Computed values

At the DFT-PBE level, monoclinic NiCoB2 (No. 11) shows a mean distance from the Ni site to its 7 nearest neighbours of 2.151 Å.